Computed values

Calculations on DyCuSb2 [P4/nmm] with WC yield a calculated energy band gap of 0.00 eV.
With HSE06, we obtain for the (100) surface of BeZn2Te3 [Imm2] (10.4 Å film) a calculated energy band gap of 2.60 eV.
Calculations on tetragonal BeSr3N2O [P4/mmm, #123] with HSE06 yield a calculated energy band gap of 2.05 eV.
With BEEF-vdW, we obtain for tetragonal Al5CuRu4 (110) [P4/mmm, #123] (8.5 Å thick) a calculated energy band gap of 0.00 eV.
With HISS+SOC, we obtain for hexagonal AlGa2Sb3 (10-10) [P63mc, #186] (11.2 Å thick) a calculated energy band gap of 1.13 eV.
Calculations on tetragonal ZnAuMg6 [I4/mmm, #139] with vdW-DF-C09 yield a calculated energy band gap of 0.00 eV.
Calculations on tetragonal Pt2Ta (110) [I4/mmm, #139] (9.5 Å thick) with AM05 yield a calculated energy band gap of 0.00 eV.
With HISS, we obtain for orthorhombic Zn2Cd3S3Se2 [Imm2, #44] a calculated energy band gap of 2.35 eV.
Calculations on orthorhombic Na2ZnSiSe4 [Fmm2, #42] with HSE06 yield a calculated energy band gap of 2.05 eV.
With HISS, we obtain for the (010) surface of La3FeAu [C2/m] (5.7 Å film) a calculated energy band gap of 0.00 eV.
With HSE06, we obtain for orthorhombic GaCuZr (010) [Pnma, #62] (4.1 Å thick) a calculated energy band gap of 0.00 eV.
With HISS+SOC, we obtain for the (110) surface of CaIr2Sn2 [P4/nmm] (6.5 Å film) a calculated energy band gap of 0.00 eV.